Computed values

[PBE] GaAl2N3 (space group Pm), +0.5% uniaxial strain along [010]: electron band mass = 0.26 m₀
[PBE] ordered PbS0.6Te0.4 (space group R-3m), biaxial ε_∥ = -1.6%, (0001) plane: electron band mass = 0.14 m₀
[PBE] double perovskite AlO6SbSr2, +2.25% strain along [110], no Poisson relaxation: electron band mass = 0.26 m₀
[LDA] LaLiO12Pb2Ti4 (space group I4/mmm) (remark: doubtful): electron band mass = 0.61 m₀
[PBE] 4H-zinc(II) sulfide, biaxial ε_∥ = +3%, (0001) plane: electron band mass = 0.16 m₀ [observed: unstrained ZnS (phase not stated): electron mass = 0.28 m_e (300 K)]
[PBEsol] Hf2O5Sr2Te (space group I422), at 4 GPa (remark: doubtful: the result may have an error that comes from the set-up or the analysis): electron band mass = 0.67 m₀
[PBE+D3] BeCd3Se2Te2 (space group P3m1): electron band mass = 0.08 m₀
[SCAN] HfPtS2Se2, ultrathin sheet, strained +1.6% along both in-plane axes: electron band mass = 0.38 m₀
[PBE] Ge3Si13 (space group Cm), -1.6% biaxial strain in the (001) plane: electron band mass = 0.29 m₀
[PBE+D3(BJ)] CdClHgP (space group Pmm2), biaxial ε_∥ = +2.4%, (010) plane: electron band mass = 0.17 m₀
[GLLB-SC] ordered Ge0.75Si0.25O2 (space group C2), biaxial ε_∥ = +1%, (001) plane: electron band mass = 0.57 m₀
[PW91] ordered Sn0.5Ge0.5N (space group Ima2), biaxial ε_∥ = +0.5%, (001) plane: electron band mass = 0.27 m₀